Simulation summary

Ga2PdNi (P2_1)
functional: r2SCAN
imaginary part of the interband dielectric function at 0.5 eV: 46
imaginary part of the interband dielectric function at 0.75 eV: 45
imaginary part of the interband dielectric function at 1 eV: 27
imaginary part of the interband dielectric function at 1.25 eV: 26
imaginary part of the interband dielectric function at 1.5 eV: 28
imaginary part of the interband dielectric function at 2 eV: 26

AlZnV2 (P4/mmm)
functional: r2SCAN
imaginary part of the interband dielectric function at 3 eV: 20
imaginary part of the interband dielectric function at 5 eV: 7.2

NbAl10 (Fd-3m)
functional: r2SCAN
imaginary part of the interband dielectric function at 0.5 eV: 76
imaginary part of the interband dielectric function at 0.75 eV: 65
imaginary part of the interband dielectric function at 1 eV: 68
imaginary part of the interband dielectric function at 1.25 eV: 66
imaginary part of the interband dielectric function at 1.5 eV: 50
imaginary part of the interband dielectric function at 2 eV: 33

CuRhSrAs2 (I-4m2)
functional: r2SCAN
imaginary part of the interband dielectric function at 0.5 eV: 55
imaginary part of the interband dielectric function at 0.75 eV: 38
imaginary part of the interband dielectric function at 1 eV: 23
imaginary part of the interband dielectric function at 1.25 eV: 26
imaginary part of the interband dielectric function at 1.5 eV: 14
imaginary part of the interband dielectric function at 2 eV: 7.7

SrRhGe (P4/nmm)
functional: r2SCAN+rVV10
imaginary part of the interband dielectric function at 3 eV: 9.0
imaginary part of the interband dielectric function at 5 eV: 4.5

Sc4Ag2GaAl (R-3m)
functional: r2SCAN
imaginary part of the interband dielectric function at 3 eV: 10
imaginary part of the interband dielectric function at 5 eV: 7.3

Sn3PdSc3 (C2/m)
functional: r2SCAN
imaginary part of the interband dielectric function at 0.5 eV: 66
imaginary part of the interband dielectric function at 0.75 eV: 46
imaginary part of the interband dielectric function at 1 eV: 21
imaginary part of the interband dielectric function at 1.25 eV: 19
imaginary part of the interband dielectric function at 1.5 eV: 19
imaginary part of the interband dielectric function at 2 eV: 15

AlCuRh2 (Fm-3m)
functional: r2SCAN
imaginary part of the interband dielectric function at 0.5 eV: 36
imaginary part of the interband dielectric function at 0.75 eV: 27
imaginary part of the interband dielectric function at 1 eV: 30
imaginary part of the interband dielectric function at 1.25 eV: 20
imaginary part of the interband dielectric function at 1.5 eV: 16
imaginary part of the interband dielectric function at 2 eV: 18

Ca3Rh4Ga4 (I-43m)
functional: r2SCAN
imaginary part of the interband dielectric function at 3 eV: 8.7
imaginary part of the interband dielectric function at 5 eV: 5.9

Ga5In3 (P4/mmm)
functional: r2SCAN
imaginary part of the interband dielectric function at 0.5 eV: 207
imaginary part of the interband dielectric function at 0.75 eV: 125
imaginary part of the interband dielectric function at 1 eV: 70
imaginary part of the interband dielectric function at 1.25 eV: 50
imaginary part of the interband dielectric function at 1.5 eV: 31
imaginary part of the interband dielectric function at 2 eV: 12

Rh2Zr6Hf (C2/m)
functional: r2SCAN
imaginary part of the interband dielectric function at 0.5 eV: 107
imaginary part of the interband dielectric function at 0.75 eV: 65
imaginary part of the interband dielectric function at 1 eV: 47
imaginary part of the interband dielectric function at 1.25 eV: 36
imaginary part of the interband dielectric function at 1.5 eV: 30
imaginary part of the interband dielectric function at 2 eV: 23

Au3Ca2Ge (Pmm2)
functional: r2SCAN
imaginary part of the interband dielectric function at 3 eV: 7.2
imaginary part of the interband dielectric function at 5 eV: 5.5

CoCu6O8 (Fm-3m)
functional: r2SCAN+U
imaginary part of the interband dielectric function at 3 eV: 7.5
imaginary part of the interband dielectric function at 5 eV: 2.8

InPd2Se3 (P-3m1)
functional: r2SCAN
imaginary part of the interband dielectric function at 0.5 eV: 64
imaginary part of the interband dielectric function at 0.75 eV: 41
imaginary part of the interband dielectric function at 1 eV: 27
imaginary part of the interband dielectric function at 1.25 eV: 23
imaginary part of the interband dielectric function at 1.5 eV: 20
imaginary part of the interband dielectric function at 2 eV: 19

IrNiP (F-43m)
functional: r2SCAN
imaginary part of the interband dielectric function at 3 eV: 12
imaginary part of the interband dielectric function at 5 eV: 11

Ru2I5Br (Amm2)
functional: r2SCAN+rVV10
imaginary part of the interband dielectric function at 3 eV: 7.2
imaginary part of the interband dielectric function at 5 eV: 3.7

Ag2Au6Zn (P42/mnm)
functional: r2SCAN
imaginary part of the interband dielectric function at 3 eV: 7.3
imaginary part of the interband dielectric function at 5 eV: 4.4

Al3MgLa5 (P6_3/mcm)
functional: r2SCAN
imaginary part of the interband dielectric function at 0.5 eV: 61
imaginary part of the interband dielectric function at 0.75 eV: 51
imaginary part of the interband dielectric function at 1 eV: 41
imaginary part of the interband dielectric function at 1.25 eV: 37
imaginary part of the interband dielectric function at 1.5 eV: 29
imaginary part of the interband dielectric function at 2 eV: 21

Ag2Cu9Y (R-3m)
functional: r2SCAN
imaginary part of the interband dielectric function at 0.5 eV: 132
imaginary part of the interband dielectric function at 0.75 eV: 73
imaginary part of the interband dielectric function at 1 eV: 44
imaginary part of the interband dielectric function at 1.25 eV: 28
imaginary part of the interband dielectric function at 1.5 eV: 21
imaginary part of the interband dielectric function at 2 eV: 12

Zr2BaS4 (Cmcm)
functional: r2SCAN
imaginary part of the interband dielectric function at 3 eV: 4.7
imaginary part of the interband dielectric function at 5 eV: 7.1

Cu8Sn (I4/mmm)
functional: r2SCAN
imaginary part of the interband dielectric function at 3 eV: 8.8
imaginary part of the interband dielectric function at 5 eV: 6.8

ZrPt6Cd (P4/mmm)
functional: r2SCAN
imaginary part of the interband dielectric function at 3 eV: 17
imaginary part of the interband dielectric function at 5 eV: 8.7

ScZn12 (I4/mmm)
functional: r2SCAN
imaginary part of the interband dielectric function at 0.5 eV: 62
imaginary part of the interband dielectric function at 0.75 eV: 57
imaginary part of the interband dielectric function at 1 eV: 48
imaginary part of the interband dielectric function at 1.25 eV: 30
imaginary part of the interband dielectric function at 1.5 eV: 28
imaginary part of the interband dielectric function at 2 eV: 33

TiNi2Ir (P4/mmm)
functional: r2SCAN
imaginary part of the interband dielectric function at 3 eV: 26
imaginary part of the interband dielectric function at 5 eV: 7.8

Rh3Ta (R-3m)
functional: r2SCAN
imaginary part of the interband dielectric function at 0.5 eV: 78
imaginary part of the interband dielectric function at 0.75 eV: 44
imaginary part of the interband dielectric function at 1 eV: 36
imaginary part of the interband dielectric function at 1.25 eV: 30
imaginary part of the interband dielectric function at 1.5 eV: 28
imaginary part of the interband dielectric function at 2 eV: 25

SnNbHf (I4mm)
functional: r2SCAN
imaginary part of the interband dielectric function at 3 eV: 20
imaginary part of the interband dielectric function at 5 eV: 11

PtSeCl (P4_2/mmc)
functional: r2SCAN
imaginary part of the interband dielectric function at 3 eV: 6.3
imaginary part of the interband dielectric function at 5 eV: 4.6

Rh2AuSe4 (Fd-3m)
functional: r2SCAN
imaginary part of the interband dielectric function at 3 eV: 12
imaginary part of the interband dielectric function at 5 eV: 6.2

PtRuNiNb (Pmmm)
functional: r2SCAN
imaginary part of the interband dielectric function at 3 eV: 30
imaginary part of the interband dielectric function at 5 eV: 7.8

Ag3Ba4 (R-3m)
functional: r2SCAN
imaginary part of the interband dielectric function at 3 eV: 7.2
imaginary part of the interband dielectric function at 5 eV: 3.5

MgGeP (P-3m1)
functional: r2SCAN
imaginary part of the interband dielectric function at 3 eV: 6.2
imaginary part of the interband dielectric function at 5 eV: 12

AlZnTi4N2 (P-6m2)
functional: r2SCAN
imaginary part of the interband dielectric function at 0.5 eV: 50
imaginary part of the interband dielectric function at 0.75 eV: 44
imaginary part of the interband dielectric function at 1 eV: 50
imaginary part of the interband dielectric function at 1.25 eV: 34
imaginary part of the interband dielectric function at 1.5 eV: 22
imaginary part of the interband dielectric function at 2 eV: 17